Computed values

Compound  Case  Theory  Remark  Result
pyridine adsorbed on amorphous HfO2 with 6.7 OH per nm²  0.84 intact molecules per nm²  r2SCAN+rVV10  one small patch, and a learned potential made the glass  deformation energy of the substrate 0.22 eV; distortion energy of the adsorbate, E_dist,ads 0.01 eV; adsorbate-surface interaction energy relative to the deformed fragments -1.60 eV; dispersion component of the adsorption energy from the nonlocal correlation functional -0.49 eV
O2/RhSi(011) (MnP-type, Si-terminated, axes b < a < c)  -  r2SCAN+rVV10//rev-vdW-DF2  the same calculation in rev-vdW-DF2 missed its lab check on binding energies  harmonic free energy of adsorption at 10 Pa and 200 °C -0.88 eV; harmonic free energy of adsorption at 10 Pa and 300 °C -0.64 eV; harmonic free energy of adsorption at 10 Pa and 400 °C -0.40 eV
an O vacancy with added 2 F near the interface of amorphous SiO2 on amorphous InGaZnO4  0.8 Å into the amorphous InGaZnO4 from interface 1  DFT-r2SCAN  one site in one model; a lower structure may be missing; not checked against measurements  reaction energy for defect passivation using F2 molecules as source or sink of atoms, Fermi level at the middle of the amorphous InGaZnO4 band gap (exothermic negative) -6.34 eV; ΔE_rxn for passivation from 2 HF releasing H2 (exothermic negative), at mid-gap EF of amorphous InGaZnO4 -0.70 eV
gaseous ZnCl(OCH2CF3)⁻  doublet, anion of: chloro(2,2,2-trifluoroethoxo)zinc  ωB97X-D3(BJ)  -  interatomic distance d(Zn-Cl) 2.292 Å; interatomic distance d(Zn-O) 1.916 Å; Cl–Zn–O valence angle 112 deg
bare W(110) slab  reaction Mo(PhEt)2 → C16H19Mo* + H* (by C-H scission; Mo(PhEt)2 = bis(ethylbenzene)molybdenum) at a full inhibitor layer of acetylacetone (enol) (bound by Hacac → C5H7O2* + ½ H2; 2.7 per nm²), less one molecule per cell,, lateral cell area: 1.48 nm²  optB88-vdW//r2SCAN+rVV10  not checked against measurements  transition-state energy referenced to the reactants at infinite separation -0.74 eV; activation barrier from the adsorbed state 0.07 eV; shift of the transition-state energy by the inhibitor, inhibited less uninhibited surface, each at its best site 2.15 eV; adsorbed-product state energy with respect to the isolated reactants -1.81 eV
SiO2 (amorphous, 4.1 surface OH per nm²)  C atom (in a molecule with no bond to the surface; bonded to H and 2 C) of intact adsorbed hexafluoroacetylacetone (enol), adsorbed at an areal density of 0.69/nm²  HSE06 ΔSCF on r2SCAN+rVV10 geometries  its lab check passed, but had no case like this; one small patch, and a learned potential made the glass; the surface is metastable, as it has a lower form  BE(C 1s) relative to E_vac of the surface prior to adsorption (single-line experimental calibration) 291.15 eV
reduced-density amorphous InGaZnO4 (ρ = 4.75 g cm⁻³)  O atom (neighbours Zn at 2.02 Å (which has 3 O), Zn at 2.08 Å (3 O), In at 2.16 Å (5 O), In at 2.16 Å (5 O); 2.65 Å from the defect) at an O vacancy holding two H (charge +1; as two H on metals; the missing O was bonded to 1 In and 3 Zn; nearest metals Zn at 1.8 Å, In at 2.0 Å, Zn at 2.1 Å, Zn at 3.0 Å and Zn at 3.1 Å)  HSE06 on r2SCAN geometries  a learned potential made the glass; the structure isn't a minimum in HSE06; this form is never the stable one in HSE06  atomic s spin population ρs in the PAW sphere 0.001 electrons; p-orbital spin population in the atom's PAW sphere 0.028 electrons
the reaction AlH(CH3)2Cl* + NiCl* → Al(CH3)2Cl* + NiHCl* on Al/Ni-terminated NiAl(110)  -  optB88-vdW//rev-vdW-DF2  this method puts whole depositions too far uphill  energy change of the surface reaction, each species adsorbed on its own -0.68 eV
gaseous NiS  name: nickel monosulfide  binary-encounter-Bethe (BEB) theory on Hartree-Fock orbitals with an ωB97M-V threshold  not checked against measurements; Hartree-Fock's electronic state may differ from DFT's  total electron-impact ionization cross section at the peak 6.55 Å²; electron energy at which the ionization cross section peaks 65 eV
amorphous In-Ga-Zn-O (In:Ga:Zn = 1:3:2)  O atom (neighbours Ga at 1.91 Å (which has 5 O), Zn at 1.94 Å (4 O), Zn at 2.07 Å (4 O), Zn at 2.22 Å (4 O); 3.93 Å from the defect) at an O vacancy (charge 0; the missing O was bonded to 3 In and 1 Ga; nearest metals Ga at 1.7 Å, In at 2.2 Å, In at 2.5 Å, In at 2.6 Å and Zn at 3.1 Å)  DFT-r2SCAN  such values missed their lab check; a learned potential made the glass  oxygen-17 quadrupolar coupling C_Q 4.08 MHz; η (EFG) 0.37
aqueous cleavage of the Si-O bond of Si(C2H5)(OH)2-OSiH3 (a cluster model of a low-k film or a silane's monolayer) by HF with H3O⁺  3 more waters included explicitly, 1 mol dm⁻³ etchant with its components already associated, proceeds associatively  PBE0-D3(BJ)/SMD//B3LYP-D4  this method missed its lab check  effective activation Gibbs energy at 25 °C (maximum rise above the lowest preceding minimum, reactants included) 66.7 kJ/mol; log10 of the reaction rate per bond in 1/s from the Eyring equation at 25 °C with the preassociated etchant complex at 1 M 1.1
surface dissociation step RhF5* + * → RhF4* + F* on Al/Rh-terminated RhAl(110)  -  rev-vdW-DF2  this method missed its lab check  activation barrier relative to the adsorbed reactant 0.02 eV